Computed values

Crystal  Symmetry  Method  Remark  Magnetic moment per atom [μB per atom]
MnFePt₃Ni₃  #115  DFT-PBEsol  doubtful  1.21